oxidative addition CuI(g) + H$_{2}$O(g) → CuH(OH)I(g) by ωB97X-D3(BJ) (remark: a species has a lower, rearranged form; a species is a high-lying triplet, not what would really form) -> r(O···H) in the product (cleaved bond) 3.29 Å, O–H Mayer bond order in the product (broken bond) 0.02, length of the newly formed Cu–O bond in the product 1.77 Å, Mayer bond order between the newly bonded Cu and O atoms in the product 0.97, length of the newly formed Cu–H bond in the product 1.64 Å, Mayer bond order between the newly bonded Cu and H atoms in the product 0.60
the transition state of the gas-phase oxidative addition Ru(cymene) + CH3OH → RuH(cymene)(CH3O), singlet path; cymene: p-cymene by ωB97X-D3(BJ) -> interatomic distance R(O-H) of the cleaving bond 1.19 Å, order of the breaking oxygen-hydrogen bond from Mayer analysis 0.51, length of the forming Ru–O bond 2.17 Å, Mayer's bond order for the nascent ruthenium-oxygen bond 0.34, length of the forming Ru–H bond 1.74 Å, Mayer's bond order for the nascent ruthenium-hydrogen bond 0.47